low-density a-InGaZnO4 model with ρ = 5.24 g·cm⁻³, Zn atom (bonded to 3 O; to 4 O without the defect; 2.53 Å from the defect) at an O vacancy (charge +2; the missing O was bonded to 1 In and 3 Zn; nearest metals In at 2.2 Å, Zn at 2.3 Å, Zn at 2.4 Å, Zn at 2.5 Å and Ga at 3.6 Å) by LAK on r²SCAN geometries (remark: such values missed their lab check; a learned potential made the glass; includes a lasting rearrangement of the glass) => quadrupole coupling C_Q of ⁶⁷Zn 50.8 MHz
amorphous indium gallium zinc oxide with an atomic ratio of In:Ga:Zn = 3:2:1, Zn atom (bonded to 5 O; 2.69 Å from the defect) at interstitial H (charge +1; as a hydroxyl; nearest metals In at 2.4 Å, In at 2.6 Å, Ga at 2.6 Å, Ga at 2.6 Å and Zn at 2.7 Å) by LAK on r²SCAN geometries (remark: such values missed their lab check; a learned potential made the glass) => quadrupole coupling C_Q of ⁶⁷Zn 19.9 MHz
the gas-phase ligand exchange Al(CH3)2Cl + Zn(C2H5)2 → Al(C2H5)(CH3)Cl + Zn(C2H5)(CH3) by r²SCAN-D4//ωB97X-D3(BJ) (remark: not checked against measurements) => reaction enthalpy at 298 K -2.4 kJ/mol
Sr-doped monoclinic HfO2 (P21/c) with Sr on 9.38% of cation sites and charge-compensating vacancies on 4.69% of O sites, fully relaxed Hf29Sr3O61 supercell, one special quasi-random structure by r²SCAN+rVV10 (remark: not checked against measurements) => mean optical permittivity 4.40
amorphous In-Ga oxide (In:Ga = 1:2), In atom (with a share of the trapped electrons; neighbours O at 2.22, 2.27, 2.29, 2.31, 2.35 and 2.44 Å; nearest metal Ga at 2.62 Å; 2.78 Å from the defect) at interstitial H (charge -1; as a hydroxyl; nearest metals Ga at 2.3 Å, Ga at 2.6 Å, Ga at 2.7 Å, In at 2.8 Å and Ga at 3.1 Å) by LAK on r²SCAN geometries (remark: such values missed their lab check, which had only other elements; a learned potential made the glass; metals trap two of the electrons, and in HSE06 such forms are almost never as stable as charge +1; includes a lasting rearrangement of the glass) => quadrupole coupling C_Q of ¹¹⁵In -277 MHz, field-gradient asymmetry η 0.38
α-cristobalite SiO2(101) with 4.9 single silanols per nm², etch step (*O)3Si(OH) + HF(g) + HF(g) → (*O)2SiF(OH) + *OH + HF(g) (HF breaking the Si-O back bond, with a second HF as the proton's relay), 1.63 nm² cell by ωB97M-V//r²SCAN+rVV10 (remark: not checked against measurements) => co-adsorption energy of both molecules before reaction (negative if bound) -1.20 eV, reaction energy (from the separated reactants to the separated products) 0.04 eV, reaction energy (from the separated reactants to the separated products, at the best site found) -0.41 eV, reaction energy (from the separated reactants to the adsorbed products, before desorption) -0.49 eV
CH3C* + O* → CH2C* + OH* on Rh(111) by harmonic transition-state theory on rev-vdW-DF2 (remark: this method missed its lab check on barriers) => log10 of the forward rate constant in s⁻¹ (200 °C, per site at unit coverages) -1.3, log10 of the forward rate constant in s⁻¹ (300 °C, per site at unit coverages) 1.1, log10 of the forward rate constant in s⁻¹ (400 °C, per site at unit coverages) 2.9, log10 of the backward rate constant in s⁻¹ (300 °C, per site at unit coverages) 5.7
gaseous SnCl3I, name: trichloroiodotin by ωB97M-V//ωB97X-D3(BJ) => change in the cation's energy on relaxing from the neutral's geometry -0.51 eV, change in the anion's energy on relaxing from the neutral's geometry -1.15 eV
OH/H-terminated Si(100)-(2×1) (one of each per dimer, all OH on the same side of the dimer row), C atom (in C3H6O2; bonded to 2 O and C, and to Si of the surface) of reacted EtCOOH (inserted into a surface Si-Si bond), adsorption density 0.85 nm⁻² by r²SCAN ΔSCF on r²SCAN+rVV10 geometries (remark: not checked against measurements; other products may be lower) => core-level C 1s binding-energy shift (relative to C bonded to 2 O and C in gaseous EtCOOH) -3.26 eV, initial-state part of the C 1s shift (relative to C bonded to 2 O and C in gaseous EtCOOH) -0.25 eV, final-state (screening) part of the C 1s shift (relative to C bonded to 2 O and C in gaseous EtCOOH) -3.01 eV
La2Rh7 (space group R-3m), DFT-r2SCAN optimised crystal structure by HSE06 => ballistic conductance per area (across the (0001) plane) 0.382 ×10¹⁵ S/m², ballistic conductance per area (across the (10-10) plane) 0.631 ×10¹⁵ S/m², ballistic conductance per area (across the (11-20) plane) 0.650 ×10¹⁵ S/m², ballistic conductance per area (across the (10-11) plane) 0.628 ×10¹⁵ S/m²
t-Te, substitutional Br atom by DD-RSH-CAM (remark: this method missed its lab check) => highest stable charge 1 e
bare Ru(0001), Cl atom (in Cl3Si; bonded to Si, and to Ru of the surface; one of 2 alike) of reacted SiCl4 (split into Cl3Si (on Ru) and Cl (on Ru)), coverage 0.99 per nm² by r²SCAN+rVV10 (remark: other products may be lower) => bond length Cl-Si 2.18 Å, bond length Cl-Ru (to the surface) 2.52 Å, height above the adsorbate-free surface's top heavy atom 2.5 Å
amorphous indium gallium zinc oxide with an atomic ratio of In:Ga:Zn = 2:1:1, O atom (bonded to 2 In and 2 Ga at 1.86 to 2.27 Å), quenched structure 1, no defects by HSE06 on r²SCAN geometries (remark: such values missed their lab check; a learned potential made the glass) => quadrupole coupling C_Q of ¹⁷O 2.43 MHz
Al4Ca (space group I4/mmm), antisite disorder, long-range order parameter 0.75, where 1 is ordered and 0 random by PBEsol (remark: the lattice partly rebuilt itself on relaxing; a cell changed shape, which a film might not allow) => typical distance from Ca to the nearest Ca 3.73 Å, typical distance from Ca to the nearest Al 3.14 Å, typical distance from Al to the nearest Al 2.62 Å
LiTaO3 (space group R3c), LiNbO3-type crystal, 1D strain normal to (0001), transverse cell dimensions held constant by r²SCAN (remark: not checked against measurements; approximate; only a few wavevectors were tested) => true stress at the first instability (an elastic one) 24.4 GPa, engineering tensile strain at the first instability 11.1 %
free-standing HfO2 slab (parent phase: polar orthorhombic Pca21, orientation: (101), cation layers: 8), polar axis [001], H2O-covered surfaces (1 H2O/36 Å² each) by r²SCAN+rVV10 (remark: not checked against measurements; it may have no barrier to the lower form; sensitive to the arrangement of H; only metastable; the k-mesh can miss a band edge) => ionisation energy (polarization's positive face) 4.87 eV, ionisation energy (polarization's negative face) 7.14 eV, electron affinity (polarization's positive face) 1.57 eV, electron affinity (polarization's negative face) 3.84 eV, calculated band gap (counting any surface states) 3.3 eV
amorphous In-Ga-Zn oxide (In:Ga:Zn = 2:2:1), In atom (bonded to 5 O at 2.07 to 2.18 Å), defect-free, quenched sample 6 by HSE06 on r²SCAN geometries (remark: such values missed their lab check, which had only other elements; a learned potential made the glass) => quadrupole coupling C_Q of ¹¹⁵In 264 MHz
gas-phase dissociative electron attachment e⁻ + Te(tBu)F → TeF + tBu⁻ by B2GP-PLYP-D3(BJ)//ωB97X-D3(BJ) (remark: not checked against measurements) => thermochemical threshold energy at 0 K 2.26 eV
Al(CH3)Cl2 on Al-terminated Al3Ta(110) by RPBE//rev-vdW-DF2 (remark: the same calculation in rev-vdW-DF2 missed its lab check on binding energies) => harmonic free energy of adsorption at 10 Pa (200 °C) 0.16 eV, harmonic free energy of adsorption at 10 Pa (300 °C) 0.42 eV, harmonic free energy of adsorption at 10 Pa (400 °C) 0.68 eV
gaseous InBr3(NCMe), name: (acetonitrile)tribromoindium by B2GP-PLYP-D3(BJ)//ωB97X-D3(BJ) (remark: not checked against measurements) => vertical ionization energy 9.92 eV, adiabatic ionization energy 9.12 eV, adiabatic electron affinity (the anion is in loosely held pieces) 2.01 eV, anion vertical detachment energy (the anion is in loosely held pieces) 3.78 eV
bare TiN (100) substrate, N atom (bonded to 2 C and Zr, and to Ti of the surface; N-C 1.46 to 1.47 Å, N-Zr 2.33 Å, N-surface Ti 2.26 Å; one of 2 alike) of intact adsorbed ZrCp(NMe2)3, adsorption density 0.86 nm⁻² by r²SCAN ΔSCF on r²SCAN+rVV10 geometries (remark: not checked against measurements; the hole is probably overscreened in this small cell) => core-level N 1s binding-energy shift (relative to N bonded to 2 C and Zr in gaseous ZrCp(NMe2)3, after adding the adsorbate-free surface's work function) -1.14 eV, final-state (screening) part of the N 1s shift (relative to N bonded to 2 C and Zr in gaseous ZrCp(NMe2)3, after adding the adsorbate-free surface's work function) -1.90 eV
Sb substituting for one Ni atom at a depth of 0.2 Å in Al/Ni-terminated NiAl(110), optimized geometry has Sb off its nominal site by BEEF-vdW on rescaled rev-vdW-DF2 geometries (remark: the same calculation in rev-vdW-DF2 missed its lab check on pure metals) => substitution energy (Sb taken from gaseous SbH3 minus 3/2 H2, Ni returned to ferromagnetic solid Ni) -1.19 eV, segregation energy (from the like site 4.2 Å deep, negative if this site is favored) -3.94 eV
dissociation of ZrCl4(CO)⁺ into ZrCl4 and CO⁺ in the gas phase by ωB97M-V//ωB97X-D3(BJ) (remark: not checked against measurements) => dissociation energy at 0 K 3.86 eV
gas-phase dissociative electron attachment e⁻ + MoO(NMe2)2 → Mo(NMe2)2⁻ + O by ωB97M-V//ωB97X-D3(BJ) (remark: not checked against measurements) => thermochemical threshold energy at 0 K 6.13 eV